First-principles data

According to PBEsol, Li2InAlSe4 (I-4) has a hole conductivity effective mass (directional harmonic mean) of 0.579 m_0, a G_VRH of 15.04 GPa, a Young's modulus E in the Hill approximation of 39.62 GPa, an elastic stiffness constant C11 of 48.22 GPa and an elastic stiffness constant C12 of 25.86 GPa.